First-principles data

PBEsol predicts that tetragonal B₂NP (I4̄2d, no. 122) (+2% uniaxial strain along [100]) has a lowest zone-centre optic mode frequency (negative when imaginary) of 386.4 cm⁻¹, an orientation-averaged phonon thermal conductivity at 300 K of 189.2 W/m-K, a lattice thermal conductivity κ_⊥ (normal to c) at 300 K of 196.7 W/m-K, a κ_L along the c axis at 300 K of 174.2 W/m-K and a mean κ_lat of the monoisotopic crystal at T = 300 K of 203.0 W/m-K.
GFN1-xTB (tight binding) gives orthorhombic MoS₃ (Imma, no. 74) (+1% biaxial strain in the (001) plane) a lowest zone-centre optic mode frequency (negative when imaginary) of 81.16 cm⁻¹.
PET-OMAD-S+D3(BJ) (machine-learned potential) gives BaCa3MgTe5 (Cm) a lowest zone-centre optic mode frequency (negative when imaginary) of 51.88 cm⁻¹.
SG4 predicts that GaAl5N5Sb (R3) has a lowest zone-centre optic mode frequency (negative when imaginary) of 112.7 cm⁻¹.
HSE06 gives monoclinic GaAl₂InBAs₅ (Cm, no. 8) (+3% biaxial strain in the (001) plane) a lowest zone-centre optic mode frequency (negative when imaginary) of 60.52 cm⁻¹.
MACE-MPA-0 (machine-learned potential) predicts that orthorhombic NbVC₂ (Pmm2, no. 25) has a lowest zone-centre optic mode frequency (negative when imaginary) of 133.1 cm⁻¹.
MACE-MPA-0 (machine-learned potential) gives trigonal Mo₃Ru₂Nb₄ (P3̄m1, no. 164) a lowest zone-centre optic mode frequency (negative when imaginary) of 120.2 cm⁻¹.
SevenNet-l3i5 (machine-learned potential) predicts that rhombohedral IrCr₃Zr₂ (R3̄m, no. 166) has a lowest zone-centre optic mode frequency (negative when imaginary) of 98.86 cm⁻¹.
PET-OMAD-S (machine-learned potential) gives tetragonal AlMg₂CuS₄ (I4̄, no. 82) a lowest zone-centre optic mode frequency (negative when imaginary) of 95.28 cm⁻¹.
HISS gives cubic AlScYIn (F4̄3m, no. 216) a lowest zone-centre optic mode frequency (negative when imaginary) of 155.8 cm⁻¹.
Stillinger-Weber (force field) predicts that rhombohedral ZnHg₄SeTe₄ (R3m, no. 160) has a lowest zone-centre optic mode frequency (negative when imaginary) of 22.32 cm⁻¹.
r2SCAN predicts that Sr4O3F2 (C2/m) has a lowest zone-centre optic mode frequency (negative when imaginary) of 81.87 cm⁻¹, an orientation-averaged phonon thermal conductivity at 300 K of 4.606 W/m-K and a mean κ_lat of the monoisotopic crystal at T = 300 K of 4.614 W/m-K.
r2SCAN predicts that Zn2TiSe2S2 (Fmm2) has a lowest zone-centre optic mode frequency (negative when imaginary) of 68.20 cm⁻¹.
SevenNet-0 (machine-learned potential) gives cubic W₂TiTa (Fm3̄m, no. 225) a lowest zone-centre optic mode frequency (negative when imaginary) of 37.69 cm⁻¹.
PBEsol gives cubic VNb₂Ti (F4̄3m, no. 216) a lowest zone-centre optic mode frequency (negative when imaginary) of 123.1 cm⁻¹.
LDA gives orthorhombic CaGe (Cmcm, no. 63) a lowest zone-centre optic mode frequency (negative when imaginary) of 92.70 cm⁻¹.
PET-MAD-S 1.6 (machine-learned potential) gives orthorhombic GaIn₃P₂As₂ (Amm2, no. 38) (+1.12% shear strain between [100] and [010]) a lowest zone-centre optic mode frequency (negative when imaginary) of 47.28 cm⁻¹.
PET-OMat-S (machine-learned potential) predicts that hexagonal Sn₂CGe (P6₃mc, no. 186) (-2.4% biaxial strain in the (10-10) plane) has a lowest zone-centre optic mode frequency (negative when imaginary) of 37.15 cm⁻¹.
vdW-DF3-opt1 gives rhombohedral GeNH₆F (R3m, no. 160) a lowest zone-centre optic mode frequency (negative when imaginary) of -228.4 cm⁻¹.
BEEF-vdW gives rhombohedral GaS (R3̄m, no. 166) (+0.75% shear strain between [11-20] and [0001]) a lowest zone-centre optic mode frequency (negative when imaginary) of 57.15 cm⁻¹.
PET-OMAD-S (machine-learned potential) predicts that rhombohedral Ti₂GeN (R3̄m, no. 166) has a lowest zone-centre optic mode frequency (negative when imaginary) of 98.01 cm⁻¹.
PBEsol predicts that rhombohedral SnPb₃MgS₅ (R3m, no. 160) (-2.4% uniaxial strain along [0001]) has a lowest zone-centre optic mode frequency (negative when imaginary) of 36.83 cm⁻¹.
HSE06 gives tetragonal Mn₂B (I4/mcm, no. 140) (+2% biaxial strain in the (100) plane, other dimensions held) a lowest zone-centre optic mode frequency (negative when imaginary) of -145.0 cm⁻¹.
PBEsol predicts that W4C3 (I4/mmm) has a lowest zone-centre optic mode frequency (negative when imaginary) of 63.30 cm⁻¹.